Computed values

[r2SCAN+rVV10] AlGaAs2(100) (P-4m2) [zincblende (110)]/BaCu4S3(011) (Cmcm) interface: ideal work of separation (W_sep) = 1.05 J m-2, d_min (film–substrate) = 2.24 Å, interfacial dipole shift = 0.234 eV